compound & system & theory & remark & result \\
\hline
the reaction CH2C(C)OH* → CHC(C)OH* + H* on Cu(111) & - & rev-vdW-DF2 & not checked against measurements & reaction energy E$_{rxn}$, non-interacting separate adsorbates 0.70 eV \\
elementary step SiClI* → SiCl* + I* on Si-terminated MoSi$_2$(10$\bar{1}$1) (hexagonal phase) & - & RPBE//rev-vdW-DF2 & not checked against measurements; the surface itself rearranges & reaction energy E$_{rxn}$, non-interacting separate adsorbates -0.55 eV \\
the reaction N2* → 2 N* on Ru/Si-terminated CsCl-type RuSi(110) & - & RPBE//rev-vdW-DF2 & not checked against measurements & reaction energy E$_{rxn}$, non-interacting separate adsorbates 1.00 eV \\
clean (100)-oriented TiN surface & reaction [C2H3O2]* + MoF6 → F* + [C2H3O2]MoF5* at a full inhibitor layer of acetic acid (bound by AcOH → C2H3O2* + ½ H2; 5.6 per nm²), less one molecule per cell,, slab cell with a surface area of 1.78 nm² & rev-vdW-DF2//r2SCAN+rVV10 & not checked against measurements; other bonds change too & ΔE, separated reactants → adsorbed products -1.38 eV \\
the reaction CH3CH2CH2* → CH3CHCH2* + H* on Si-terminated tetragonal WSi2(112) & - & optB88-vdW//rev-vdW-DF2 & not checked against measurements & reaction energy E$_{rxn}$, non-interacting separate adsorbates 0.22 eV \\
the reaction NH3* → NH2* + H* on Al/Co-terminated CoAl(110) & - & r2SCAN+rVV10//rev-vdW-DF2 & not checked against measurements; the slab's lower magnetic state isn't used & reaction energy E$_{rxn}$, non-interacting separate adsorbates -0.46 eV \\
a-SiO$_2$ with an OH site density of 4.1 sites/nm² & reaction O-H* + Hf(NMe2)4 → O-Hf(NMe2)3* + HNMe2 (Hf(NMe2)4 = tetrakis(dimethylamido)hafnium) at a full inhibitor layer of bis(dimethylamino)dimethylsilane (bound by SiMe2(NMe2)2 + H* → SiC4H12N* + C2H7N; 2.1 per nm²), less one molecule per cell,, slab cell with a surface area of 1.45 nm² & HSE06-D3(BJ)//r2SCAN+rVV10 & not checked against measurements; one patch of a glass that a learned potential made; the reference layer relaxed to a lower form; the slab has a lower form & ΔE, separated reactants → adsorbed products -1.95 eV; reaction energy between isolated reactants and isolated products -1.42 eV \\
bare Mo(110) & reaction AlEt3 → C6H14Al* + H* (by C-H scission; AlEt3 = triethylaluminium) at a full inhibitor layer of butanethiol (bound by BuSH → C4H9S* + ½ H2; 5.9 per nm²), less one molecule per cell,, 1.54 nm² cell & rev-vdW-DF2//r2SCAN+rVV10 & not checked against measurements; the inhibitors move aside, over an unknown barrier & ΔE, separated reactants → adsorbed products 0.87 eV \\
SiI$_2$OC(CH$_3$)(CHC(CH$_3$)(O))* → SiIOC(CH$_3$)(CHC(CH$_3$)(O))* + I* on the Si-terminated (011) surface of MnP-type RhSi (b < a < c) & - & rev-vdW-DF2 & not checked against measurements & reaction energy E$_{rxn}$, non-interacting separate adsorbates -0.51 eV \\
Re(0001) with 3.8×10¹⁴ cm⁻² Cl adsorbed on the terrace & etch step *ReCl + *Cl → ReCl2(g) (the Re is an adatom, and takes Cl from the terrace), A = 1.05 nm² per surface cell & RPBE//r2SCAN+rVV10 & not checked against measurements & ΔE$_{rxn}$ (to adsorbed products) 0.12 eV; reaction energy, final state the adsorbed product in its most stable form found 0.03 eV \\
MgF2(110) & ligand transfer F* + SiHCl(CH3)2 → Cl* + SiHF(CH3)2, which hands Cl to a top Mg atom (originally bonded to 5 F), 1.58 nm² cell & rev-vdW-DF2//r2SCAN+rVV10 & not checked against measurements; the ligand ends on another atom & ΔE (separated reactants → separated products) 0.05 eV; ΔE$_{des}$ of the gaseous product 0.46 eV \\
2×1 reconstruction of the clean Si(001) surface & reaction AsH3(g) → AsH2* + H* (dissociative adsorption) at neighbouring atoms of two dimers in one row (bare Si and bare Si), lateral cell area of 2.36 nm² & rev-vdW-DF2//r2SCAN+rVV10 & not checked against measurements; a state with two lone dangling bonds may have a lower, spin-polarized form & reaction energy ΔE, separated reactants → product -1.97 eV \\
Ta(NH)Br* → Ta(HBr)N* on the N-terminated ε-TaN(10$\bar{1}$1) surface & - & RPBE//rev-vdW-DF2 & this method puts whole depositions too far uphill & reaction energy E$_{rxn}$, non-interacting separate adsorbates 2.49 eV \\
MoO$_2$(HBr)(NH$_2$)* → MoO$_2$(NH$_2$)* + HBr* on the Mo/N-terminated β-Mo$_2$N(001) surface & - & optB88-vdW//rev-vdW-DF2 & this method puts whole depositions too far uphill & reaction energy E$_{rxn}$, non-interacting separate adsorbates -0.06 eV \\
reaction cyclo[CH2CHCHCHCHCH]* → C6H6* + H* on Al-terminated γ-TiAl(110) & - & RPBE//rev-vdW-DF2 & not checked against measurements & reaction energy E$_{rxn}$, non-interacting separate adsorbates -0.97 eV \\
SiClI$_3$(a) → SiI$_3$(a) + Cl(a) on NiSi(111)-Ni/Si & - & RPBE//rev-vdW-DF2 & not checked against measurements & reaction energy E$_{rxn}$, non-interacting separate adsorbates -1.46 eV \\